First-principles data

Ca2 Ir3 Ni1 Sn4 (P-4m2) | DFT (r2SCAN) | density of states at the Fermi level 0.58 per eV per atom
LaRuB4 (Pbam) | DFT (r2SCAN) | density of states at the Fermi level 0.12 per eV per atom
La5Sn3O (P63/mcm) | DFT (r2SCAN) | density of states at the Fermi level 0.47 per eV per atom
F4 Hg2 Pu1 (C2/m) | r2SCAN+U | density of states at the Fermi level 0.64 per eV per atom
La2ScGe2 (P4/mbm) | DFT (r2SCAN) | density of states at the Fermi level 0.53 per eV per atom
Ag4 Ba3 Mg2 (C2/m) | DFT (r2SCAN) | density of states at the Fermi level 0.70 per eV per atom
NiTi6N3 (P21/m) | DFT (r2SCAN) | density of states at the Fermi level 0.51 per eV per atom
S6 Ta3 Te2 W1 (Imm2) | r2SCAN+rVV10 | density of states at the Fermi level 0.52 per eV per atom
Co5 P4 Ti3 (Pm) | DFT (r2SCAN) | density of states at the Fermi level 0.36 per eV per atom
Br12 Sn3 Tl5 (P-62m) | r2SCAN+rVV10 | density of states at the Fermi level 0.38 per eV per atom
Ca4 N1 Sb2 (I4/mmm) | r2SCAN+rVV10 | density of states at the Fermi level 0.41 per eV per atom
Ag5 Ca2 Mg5 (Pmmm) | DFT (r2SCAN) | density of states at the Fermi level 0.46 per eV per atom
Mg1 Sc2 Zn8 (Immm) | DFT (r2SCAN) | density of states at the Fermi level 0.37 per eV per atom
Mg6 Ru1 Zn12 (R-3) | DFT (r2SCAN) | density of states at the Fermi level 0.29 per eV per atom
Al2 Ge2 La1 (I4/mmm) | DFT (r2SCAN) | density of states at the Fermi level 0.38 per eV per atom
Na1 Te2 V1 (C2/m) | r2SCAN+rVV10 | density of states at the Fermi level 0.25 per eV per atom
Ga1 Ir2 Mg1 (P4/mmm) | DFT (r2SCAN) | density of states at the Fermi level 0.22 per eV per atom
Ga2 Sc8 Si1 (C2/m) | DFT (r2SCAN) | density of states at the Fermi level 0.65 per eV per atom
Pd1 Pt4 Si3 Sr2 (P-4m2) | DFT (r2SCAN) | density of states at the Fermi level 0.50 per eV per atom
In2 Sn4 Sr3 (C2/m) | DFT (r2SCAN) | density of states at the Fermi level 0.38 per eV per atom
Zr2WIn (P4/mmm) | DFT (r2SCAN) | density of states at the Fermi level 0.53 per eV per atom
Dy1 Pt2 Si2 (P4/nmm) | DFT (r2SCAN) | density of states at the Fermi level 0.44 per eV per atom
ScZrRhPd (F-43m) | DFT (r2SCAN) | density of states at the Fermi level 0.77 per eV per atom
Mg3 Pt2 Ti1 (Fd-3m) | DFT (r2SCAN) | density of states at the Fermi level 0.48 per eV per atom
Hf4Ir5Zn (P4/mmm) | DFT (r2SCAN) | density of states at the Fermi level 0.52 per eV per atom
Ag3 Sc5 (P63/mcm) | DFT (r2SCAN) | density of states at the Fermi level 1.31 per eV per atom
Pt7CuBi2Sb2 (I4/mmm) | DFT (r2SCAN) | density of states at the Fermi level 0.59 per eV per atom
LaAgSn (P63/mmc) | DFT (r2SCAN) | density of states at the Fermi level 0.17 per eV per atom
S27 Sb17 (P1) | r2SCAN+rVV10 | density of states at the Fermi level 0.16 per eV per atom
Co6 In5 Zn1 (Cmmm) | DFT (r2SCAN) | density of states at the Fermi level 0.35 per eV per atom
SrNi2Ir (R3m) | DFT (r2SCAN) | density of states at the Fermi level 0.70 per eV per atom
Al1 Rh5 Ti4 (P4/mmm) | DFT (r2SCAN) | density of states at the Fermi level 1.01 per eV per atom